Simulation summary

1. KNa3RuO5 (potassium sodium ruthenium oxide) (space group C2/m): r2SCAN meta-GGA electron effective mass 21.00 m₀
2. Ag5PS4Br2 (space group Amm2): r2SCAN meta-GGA electron effective mass 0.25 m₀
3. KCrOsO6 (potassium chromium osmium oxide) (space group P312): r2SCAN meta-GGA electron effective mass 8.70 m₀
4. K3P (space group P63/mmc): r2SCAN+rVV10 electron effective mass 0.20 m₀
5. Mn2OF3 (space group Cmcm): r2SCAN+U electron effective mass 0.75 m₀
6. Bi7Fe3Ti3O21 (bismuth iron titanium oxide) (space group Cm): r2SCAN+U electron effective mass 5.50 m₀
7. KYGeS4 (space group P21): r2SCAN+rVV10 electron effective mass 1.40 m₀
8. SrAcAsSe (space group R3m): r2SCAN+rVV10 electron effective mass 0.36 m₀
9. LiNiN (lithium nickel nitride) (space group Pmc2_1): r2SCAN meta-GGA electron effective mass 0.48 m₀
10. RbFeTiS3 (rubidium iron titanium sulfide) (space group Cmcm): r2SCAN meta-GGA electron effective mass 1.60 m₀
11. CaPbBr4 (calcium lead bromide) (space group C2/m): r2SCAN+rVV10 electron effective mass 0.66 m₀
12. CsScO2 (space group I-42d): r2SCAN meta-GGA electron effective mass 0.41 m₀
13. RbMn(SeO4)2 (space group P-1): r2SCAN meta-GGA electron effective mass 25.00 m₀
14. PuTeCl (space group P2_1/m): r2SCAN+rVV10 electron effective mass 26.00 m₀
15. NbNiIn (space group F-43m): r2SCAN meta-GGA electron effective mass 0.43 m₀
16. C19H13CoNO5 (space group C2/c): r2SCAN+rVV10 electron effective mass 2.40 m₀